Compound & Symmetry & System & Method & Result \\
\hline
2H-niobium diselenide & - & (0001) plane strained biaxially by +4.5% & HSE06+D3(BJ) & density of states within about 0.2 eV of the Fermi level 0.843 states/eV per atom; energy relative to the unstrained cell 53.59 meV/atom; mean in-plane stress, positive in tension 8.473 GPa \\
Ta3Mo5 & Im-3m & - & r2SCAN & density of states within about 0.2 eV of the Fermi level 0.483 states/eV per atom \\
Zr2RuSi2 & Immm & +1% strain along [001], no Poisson relaxation & HSE06 & density of states within about 0.2 eV of the Fermi level 0.428 states/eV per atom; energy relative to the unstrained cell 1.680 meV/atom; uniaxial stress, positive in tension 3.270 GPa \\
Na2HfAs2 & P-3m1 & - & TPSS & density of states within about 0.2 eV of the Fermi level 0.091 states/eV per atom \\